First-principles data

When a Zn atom (neighbours O at 1.87, 1.94, 2.09 and 2.10 Å; nearest metal Zn at 2.85 Å; 2.52 Å from the defect) at interstitial H (charge +1; as a hydroxyl; nearest metals Ga at 2.3 Å, Zn at 2.4 Å, Zn at 2.5 Å, Zn at 2.5 Å and Ga at 2.9 Å) in low-density a-InGaZnO4 model with ρ = 5.53 g·cm⁻³ is calculated with LAK ΔSCF on r2SCAN geometries (remark: not checked against measurements; a learned potential made the glass; without the cell's charged background, about 0.2 eV higher per unit of positive charge), the core-level Zn 2p binding-energy shift (relative to its element's mean in the defect-free film) is 0.41 eV.

We ran r2SCAN ΔSCF on a Zn atom (with a share of the trapped electrons; neighbours O at 1.90, 1.97 and 2.03 Å; nearest metal Ga at 2.46 Å; 1.51 Å from the defect) at an O vacancy (charge 0; the missing O was bonded to 2 Ga and 1 Zn; nearest metals Zn at 1.5 Å, Ga at 1.6 Å, Ga at 1.8 Å, Ga at 3.1 Å and Ga at 3.3 Å) in amorphous Ga-Zn oxide (Ga:Zn = 2:1) (remark: not checked against measurements; a learned potential made the glass) and found that its core-level Zn 2p binding-energy shift (relative to its element's mean in the defect-free film) is 0.05 eV.